At the PET-OMat-S (machine-learned potential) level, a neutral silicon vacancy defect (Vac_Si) (site 3 of 3) in monoclinic ordered Sn0.0625Ge0.75Si0.1875 (Pm) (32-atom cell, from the pure elements) shows a formation energy of 1.20 eV.
According to HSE, the monoclinic AsBi3S3 (010) surface (P21/m) (6.2 Å film) has a calculated smallest direct gap of 0.561 eV.
At the BLYP level, a neutral boron interstitial (B_i) in Z-phase CrNNb (24-atom cell) shows a density of states within about 0.4 eV of the Fermi level of 0.409 states/eV per atom.
According to r²SCAN, the monoclinic BaCaNi (010) surface (P21/m) (4.2 Å film) has a mean distance to the nearest neighbour of 2.612 Å, a distance between the film's outermost nuclei of 2.474 Å and a shortest distance between two atoms of 2.240 Å.